Calculated properties

* AtCsO₈P₂ (No. 12): r2SCAN mean electron mass 1.10 m_e
* DyKMo₂O₈ (No. 60): r2SCAN mean electron mass 3.80 m_e
* bixbyite-type Al₂O₃: r2SCAN mean electron mass 0.40 m_e
* C₆H₁₅AgF₆N₃P (No. 2): r2SCAN+rVV10 mean electron mass 1.70 m_e